Calculated properties

We ran PBEsol on a Pt adatom on Al(100) (remark: the same calculation in r2SCAN+rVV10 missed its lab check on barriers; the adatom is partly embedded, or the surface buckles under it) and found that its adatom migration barrier for hopping in the most favourable direction is 2.332 eV. We ran RPBE on a single W adatom on the Cu(111) surface whose outermost layer is one-quarter Ru (remark: not checked against measurements; the adatom is metastable, as it's lower once it enters or rearranges the surface; the slab's magnetism may be an artefact; the added element's arrangement is assumed) and found that its adatom migration barrier for hopping in the most favourable direction is 0.567 eV and its barrier for replacement of a surface-layer atom by the adatom (exchange process) is 0.826 eV. When an isolated Ni adatom on strained W(110) (in-plane εxx = εyy = −1.5%) is calculated with PBEsol (remark: not checked against measurements), the adatom migration barrier for hopping in the most favourable direction is 0.509 eV.